Computed values

NbSi2 (niobium disilicide) [P6_222, #180], free-standing 0.79 nm thick (10-10) film, 11-layer slab, Si-terminated on both sides, outermost Si–Si interlayer spacing 0.66 Å before relaxation
functional: r2SCAN
remark: this method missed its lab check on elements' work functions
work function: 4.44 eV

initially bare Au(100), after adsorbing 3.0 Cl per nm², 1.34 nm² cell
functional: rev-vdW-DF2//r2SCAN+rVV10
remark: r2SCAN+rVV10 missed its lab check on level shifts
work function: 5.91 eV
change in work function from the unmodified surface: 0.61 eV

bare Ag(111) following fluorine adsorption, 27.8 × 10¹⁴ cm⁻² F added, surface area of 0.86 nm² per cell
functional: rev-vdW-DF2//r2SCAN+rVV10
remark: a rebuilt layer, which a real surface needn't reach; r2SCAN+rVV10 missed its lab check on level shifts
work function: 5.95 eV
change in work function from the unmodified surface: 1.21 eV

chlorine adatom layer on the aluminum-terminated Ni2Al3(10-11) surface, in-plane cell area 1.21 nm²
functional: rev-vdW-DF2
work function (0.8 per nm²): 4.06 eV
mean Bader charge per adsorbate (0.8 per nm²): -0.88 e
work function (4.1 per nm²): 4.84 eV
mean Bader charge per adsorbate (4.1 per nm²): -0.85 e
work function (5.8 per nm²): 5.05 eV
mean Bader charge per adsorbate (5.8 per nm²): -0.83 e

D0₂₃-ZrAl3(110) (Al-terminated) with an adlayer of Zr atoms, in-plane cell area 1.47 nm²
functional: rev-vdW-DF2
work function (13.6 per nm²): 3.49 eV
mean Bader charge per adsorbate (13.6 per nm²): 0.22 e
work function (16.3 per nm²): 3.58 eV
mean Bader charge per adsorbate (16.3 per nm²): 0.16 e

CH3O/Ir(100), in-plane cell area 1.19 nm²
functional: rev-vdW-DF2
remark: a forced packing, past saturation
work function (10.9 per nm²): 3.42 eV
mean Bader charge per adsorbate (10.9 per nm²): -0.43 e

TiN [Fm-3m], free-standing 1.84 nm diameter [110] nanowire, 84 atoms per repeat, as Ti42N42
functional: RPBE on rescaled r2SCAN geometries
remark: this method missed its lab check on elements' work functions
work function: 3.95 eV

bare Co(0001) following chlorine adsorption, 14.3 × 10¹⁴ cm⁻² Cl added, surface area of 0.63 nm² per cell
functional: rev-vdW-DF2//r2SCAN+rVV10
remark: a rebuilt layer, which a real surface needn't reach; r2SCAN+rVV10 missed its lab check on level shifts
work function: 6.57 eV
change in work function from the unmodified surface: 1.33 eV

TaC (tantalum(IV) carbide) [Fm-3m, #225], free-standing 1.74 nm thick (110) film, 11-atomic-layer-thick film
functional: RPBE on rescaled r2SCAN geometries
remark: this method missed its lab check on elements' work functions
work function: 3.88 eV

Ru2 Si1 [Pnma, #62], free-standing 0.79 nm diameter [010] nanowire, 15 atoms per unit cell, composition Ru10Si5
functional: r2SCAN
remark: this method missed its lab check on elements' work functions; magnetic here, unlike the bulk, perhaps spuriously
work function: 4.48 eV

bare Nb(110) following oxygen adsorption, 3.3 × 10¹⁴ cm⁻² O added, surface area of 0.92 nm² per cell
functional: rev-vdW-DF2//r2SCAN+rVV10
remark: r2SCAN+rVV10 missed its lab check on level shifts
work function: 4.53 eV
change in work function from the unmodified surface: -0.19 eV

bare Rh(111) following oxygen adsorption, 16.1 × 10¹⁴ cm⁻² O added, surface area of 0.75 nm² per cell
functional: rev-vdW-DF2//r2SCAN+rVV10
remark: r2SCAN+rVV10 missed its lab check on level shifts; r2SCAN+rVV10's magnetism here may be an artefact
work function: 6.61 eV
change in work function from the unmodified surface: 1.17 eV

Al(CH3)-covered Al/Cu-terminated θ-CuAl2(101) surface, in-plane cell area 1.41 nm²
functional: rev-vdW-DF2
remark: at best metastable in rev-vdW-DF2
work function (11.4 per nm²): 4.06 eV
mean Bader charge per adsorbate (11.4 per nm²): 0.26 e

NbN(100), starting from the clean surface, with 5.2 N per nm² each exchanged for 3 Cl, surface area of 0.78 nm² per cell
functional: rev-vdW-DF2//r2SCAN+rVV10
remark: a rebuilt layer, which a real surface needn't reach; the slab may be too thin
work function: 5.55 eV
change in work function from the unmodified surface: 1.99 eV

bare Ru(10-10) following sulfur adsorption, 6.5 × 10¹⁴ cm⁻² S added, surface area of 0.92 nm² per cell
functional: rev-vdW-DF2//r2SCAN+rVV10
remark: r2SCAN+rVV10 missed its lab check on level shifts; r2SCAN+rVV10's magnetism here may be an artefact
work function: 5.18 eV
change in work function from the unmodified surface: 0.17 eV

Si–Co–Si-terminated CoSi2(111) dosed from the pristine state to 12.8 adsorbed S per nm², surface area of 1.10 nm² per cell
functional: RPBE//r2SCAN+rVV10
remark: a rebuilt layer, which a real surface needn't reach
work function: 5.33 eV
change in work function from the unmodified surface: 0.29 eV